DFT results

Q: What does PBE0@PBE give for SnGe3S2Se2 (space group #6) (+0.8% biaxial strain in the (001) plane)?
A: The calculated minimum direct energy gap is 2.099 eV.